Calculations on TlSrO6I (#149) with PBEsol+D3 (remark: without LO-TO splitting) yield a highest zone-center phonon of 635 cm-1.